Computed values

clean (0001) surface of ruthenium, C atom (in C6H14N; bonded to H, N and 2 C; one of 2 alike) of the adsorbed product of the step SiH3(NiPr2) → SiH3* + NiPr2*, adsorbed at an areal density of 0.99/nm²; PBEsol ΔSCF on r²SCAN+rVV10 geometries (remark: its lab check passed, but had no case like this; the product may have lower forms); core-level C 1s binding energy (from the Fermi level, calibrated to one measured line) 285.26 eV
β-Si3N4(0001) termination carrying 6.0 NH2 + 6.0 NH per nm², C atom (in C7H14HfN3; bonded to 3 H and N; one of 2 alike) of the adsorbed product of the step N-Hf(C5H5)(NMe2)2* + N2H4 → N-Hf(C5H5)(NMe2)(NHNH2)* + HNMe2 (earlier: HfCp(NMe2)3 binds at N-H and loses NMe2 as HNMe2), adsorbed at an areal density of 0.67/nm²; PBEsol ΔSCF on r²SCAN+rVV10 geometries (remark: its lab check passed, but had no case like this; the product may have lower forms); core-level C 1s binding energy (from the vacuum level of the adsorbate-free surface, calibrated to one measured line) 289.59 eV
dried amorphous SiO2, with strained, exposed Si and 1.4 free OH per nm², C atom (in C4H8O; bonded to 2 H and 2 C; one of 2 alike) of reacted butanal (inserted into a surface Si-O bond), coverage 0.69 per nm²; PBEsol ΔSCF on r²SCAN+rVV10 geometries (remark: its lab check passed, but had no case like this; one small patch, and a learned potential made the glass; the surface is metastable, as it has a lower form; other products may be lower); core-level C 1s binding energy (from the vacuum level of the adsorbate-free surface, calibrated to one measured line) 290.32 eV
hydroxylated (-111) surface of monoclinic ZrO2 with 4.5 bridging OH groups per nm², C atom (in C2H3O2; bonded to 2 O and C) of reacted acetic acid (split into C2H3O2 (on Zr) and H (on O)), adsorbed at an areal density of 0.75/nm²; r²SCAN ΔSCF on r²SCAN+rVV10 geometries (remark: its lab check passed, but had no case like this; other products may be lower; less sure, as electrons probably drifted into a level that the hole pulls down); core-level C 1s binding energy (from the vacuum level of the adsorbate-free surface, calibrated to one measured line) 293.46 eV
clean (111) surface of iridium, C atom (in C9H17N2Zr; bonded to H, 2 C and Zr; one of 5 alike) of reacted ZrCp(NMe2)3 (split into C9H17N2Zr (on Ir) and C2H6N (on Ir)), adsorbed at an areal density of 0.98/nm²; PBEsol ΔSCF on r²SCAN+rVV10 geometries (remark: its lab check passed, but had no case like this; other products may be lower; a charge-transfer final state, so the main line may lie higher); core-level C 1s binding energy (from the Fermi level, calibrated to one measured line) 284.70 eV
Si(100)-p(2×2) (clean, buckled dimers), C atom (in C2H5; bonded to 3 H and C) of reacted GaEt3 (split into C4H10Ga (on Si) and C2H5 (on Si)), adsorbed at an areal density of 0.85/nm²; r²SCAN ΔSCF on r²SCAN+rVV10 geometries (remark: its lab check passed, but had no case like this; other products may be lower); core-level C 1s binding energy (from the vacuum level of the adsorbate-free surface, calibrated to one measured line) 289.78 eV
clean (110) surface of tungsten, C atom (bonded to H, C and S, and to W of the surface; one of 2 alike) of intact adsorbed thiophene, adsorbed at an areal density of 0.88/nm²; r²SCAN ΔSCF on r²SCAN+rVV10 geometries (remark: its lab check passed, but had no case like this; at best metastable, as a reacted form is lower); core-level C 1s binding energy (from the Fermi level, calibrated to one measured line) 284.11 eV
hydroxylated α-Al2O3(0001), with 15.3 bridging OH per nm², C atom (in C9H24HfN3; bonded to 3 H and N; one of 3 alike) of the adsorbed product of the step O-H* + Hf(NEtMe)4 → O-Hf(NEtMe)3* + HNEtMe, coverage 0.73 per nm²; HSE06 ΔSCF on r²SCAN+rVV10 geometries (remark: its lab check passed, but had no case like this; the product may have lower forms); core-level C 1s binding energy (from the vacuum level of the adsorbate-free surface, calibrated to one measured line) 289.28 eV
bare RuAl(110) surface, C atom (bonded to 3 H and C; one of 2 alike) of intact adsorbed tricarbonyl(2,3-dimethylbutadiene)ruthenium, adsorbed at an areal density of 1.00/nm²; PBEsol ΔSCF on r²SCAN+rVV10 geometries (remark: its lab check passed, but had no case like this; at best metastable, as a reacted form is lower; the hole is probably overscreened in this small cell; a charge-transfer final state, so the main line may lie higher); core-level C 1s binding energy (from the Fermi level, calibrated to one measured line) 284.81 eV
clean CoSi2(111) surface with Si–Co–Si trilayer termination, C atom (in C3H9Si; bonded to 3 H and Si; one of 3 alike) of reacted SiHMe3 (split into C3H9Si (on Co) and H (on Co and Si)), adsorbed at an areal density of 0.91/nm²; PBEsol ΔSCF on r²SCAN+rVV10 geometries (remark: its lab check passed, but had no case like this; other products may be lower); core-level C 1s binding energy (from the Fermi level, calibrated to one measured line) 283.15 eV
gaseous tetrakis(tert-butoxo)tin (Sn(OtBu)4), C atom (bonded to 3 H and C; one of 12 alike), isolated, in vacuum; PBEsol ΔSCF on r²SCAN+rVV10 geometries; core-level C 1s binding energy (from the vacuum level, calibrated to one measured line) 290.09 eV; core-level C 1s binding-energy shift (relative to C bonded to 4 H in gaseous CH4) -0.75 eV
gaseous (1,3-cyclohexadiene)(methylcyclopentadienyl)iridium (Ir(MeCp)(chd)), C atom (bonded to H, 2 C and Ir; C-C 1.42 to 1.43 Å, C-Ir 2.27 Å; one of 2 alike), isolated, in vacuum; RPBE ΔSCF on r²SCAN+rVV10 geometries (remark: its lab check passed, but lacked some of these elements); core-level C 1s binding energy (from the vacuum level, calibrated to one measured line) 289.98 eV; core-level C 1s binding-energy shift (relative to C bonded to 4 H in gaseous CH4) -0.86 eV
gaseous (ethyldimethylamine)trihydridoaluminium (AlH3(NEtMe2)), C atom (bonded to 3 H and N; one of 2 alike), isolated, in vacuum; r²SCAN ΔSCF on r²SCAN+rVV10 geometries (remark: its lab check passed, but lacked some of these elements); core-level C 1s binding energy (from the vacuum level, calibrated to one measured line) 291.98 eV; core-level C 1s binding-energy shift (relative to C bonded to 4 H in gaseous CH4) 1.14 eV; initial-state part of the C 1s shift (relative to C bonded to 4 H in gaseous CH4) 1.86 eV; final-state (screening) part of the C 1s shift (relative to C bonded to 4 H in gaseous CH4) -0.72 eV
clean (110) surface of molybdenum, C atom (in C6H16NSi; bonded to 3 H and C; one of 4 alike) of reacted SiH3(NiPr2) (split into C6H16NSi (on Mo) and H (on Mo)), adsorbed at an areal density of 0.89/nm²; PBEsol ΔSCF on r²SCAN+rVV10 geometries (remark: its lab check passed, but had no case like this; other products may be lower; a charge-transfer final state, so the main line may lie higher); core-level C 1s binding energy (from the Fermi level, calibrated to one measured line) 284.61 eV
OH/4H-SiC(0001) (1 OH on every top-layer Si), C atom (in C8H26N4Zr; bonded to 3 H and N; one of 8 alike) of reacted Zr(NMe2)4 (turned into C8H26N4Zr (with H2 from the slab, on O)), adsorbed at an areal density of 1.02/nm²; PBEsol ΔSCF on r²SCAN+rVV10 geometries (remark: its lab check passed, but had no case like this; an idealized termination; other products may be lower); core-level C 1s binding energy (from the vacuum level of the adsorbate-free surface, calibrated to one measured line) 290.27 eV; core-level C 1s binding-energy shift (relative to the substrate's own line) 2.41 eV
bare NiAl(110) surface, C atom (bonded to H, O and 2 C) of intact adsorbed AlMe2(OiPr), adsorbed at an areal density of 1.08/nm²; r²SCAN ΔSCF on r²SCAN+rVV10 geometries (remark: its lab check passed, but had no case like this); core-level C 1s binding energy (from the Fermi level, calibrated to one measured line) 286.10 eV